Relaxed structures from a DFT study of the aqueous cleavage of the Ti-N bond of Ti(NH2)3-NHTi(NH2)3 (a cluster model of a nitrogen-rich nitride of Ti) by acid hydrolysis with H3O⁺; 3 further explicit waters, hydrolysis

They can include metastable forms and fragments. Learned potentials proposed many of the starting structures.

The products' complex (22 H, 7 N, 4 O and 2 Ti atoms, charge +1, singlet), relaxed in B3LYP-D4 in a continuum of water:
35
pbc="F F F"
N 2.629 2.6 -0.94
Ti 0.594 1.715 -0.355
N 0.126 2.908 -2.446
N 0.228 3.733 0.488
N 1.251 0.068 -1.638
Ti -1.114 -2.268 0.759
N -2.771 -3.498 -0.064
N 0.499 -1.621 2.118
N -1.093 -3.979 2.239
O -1.184 1.232 -0.485
O 1.146 1.039 1.075
O -2.048 -0.829 0.944
O -0.163 -2.241 -0.666
H 2.881 2.409 -1.914
H 3.375 2.204 -0.364
H -0.875 3.112 -2.487
H 0.609 3.801 -2.576
H 0.335 2.349 -3.277
H -0.022 4.451 -0.197
H -1.392 -3.655 3.164
H -3.545 -3.625 0.594
H -2.48 -4.434 -0.36
H 0.803 -0.683 1.806
H 1.323 -2.227 2.108
H -1.688 -4.781 2.013
H -0.148 -4.353 2.364
H -3.165 -3.041 -0.89
H 0.211 -1.532 3.096
H -1.539 0.483 0.085
H -0.548 3.683 1.154
H 2.688 3.616 -0.828
H 0.747 -0.79 -1.329
H 1.032 4.091 1.011
H 2.252 -0.134 -1.569
H 1.046 0.198 -2.631

The reactants' complex (22 H, 7 N, 4 O and 2 Ti atoms, charge +1, singlet), relaxed in B3LYP-D4 in a continuum of water:
35
pbc="F F F"
N -1.408 2.36 -1.6
Ti -0.616 1.464 0.322
N -1.394 3.44 1.04
N 1.301 2.84 -0.367
N 0.328 0.012 -0.892
Ti 0.996 -1.962 -0.386
N 1.056 -4.076 0.367
N 0.573 -1.637 1.798
N -1.395 -2.276 -0.302
O 0.383 1.258 1.928
O -2.002 0.594 0.666
O 0.835 -2.67 -2.15
O 2.626 -1.637 -0.205
H -1.151 1.819 -2.429
H -2.43 2.391 -1.584
H -0.847 4.253 0.746
H -2.358 3.614 0.746
H 1.311 3.097 -1.357
H 1.382 3.718 0.154
H -1.779 -2.446 -1.234
H 1.549 -4.665 -0.308
H 1.544 -4.184 1.259
H 1.315 -2.033 2.378
H 0.552 -0.622 1.99
H -1.741 -3.03 0.294
H -1.815 -1.404 0.042
H 0.129 -4.491 0.489
H -0.307 -2.024 2.143
H -1.398 3.449 2.063
H 1.235 1.707 2.027
H -1.092 3.318 -1.776
H -0.341 -0.185 -1.642
H 2.174 2.333 -0.199
H 1.656 -2.761 -2.655
H 1.128 0.438 -1.366

The reactants' complex (22 H, 7 N, 4 O and 2 Ti atoms, charge +1, singlet), relaxed in B3LYP-D4 in a continuum of water:
35
pbc="F F F"
N -1.296 -1.728 -0.532
Ti -1.224 0.321 -1.466
N -3.038 -0.529 -2.473
N -0.016 -1.045 -3.089
N 0.711 0.536 -0.605
Ti 1.464 -0.139 1.268
N -0.574 0.262 2.138
N 1.902 -0.344 3.459
N 1.548 2.256 1.745
O -1.057 1.615 -2.846
O -2.083 1.104 -0.26
O 3.312 0.139 0.928
O 1.229 -1.777 1.011
H -0.424 -1.913 -0.014
H -2.061 -1.809 0.141
H -3.666 -1.005 -1.82
H -3.578 0.233 -2.891
H 0.546 -0.43 -3.683
H 0.634 -1.719 -2.676
H -1.474 2.473 -2.683
H -1.202 0.635 1.409
H -1.008 -0.593 2.492
H 1.201 -0.902 3.954
H 2.795 -0.828 3.58
H 2.309 2.676 1.205
H 0.699 2.766 1.491
H -0.577 0.931 2.911
H 1.982 0.542 3.966
H -2.842 -1.193 -3.227
H 1.735 2.489 2.724
H -1.417 -2.491 -1.202
H 1.382 0.146 -1.273
H -0.613 -1.582 -3.723
H 3.831 -0.643 0.69
H 0.869 1.547 -0.649
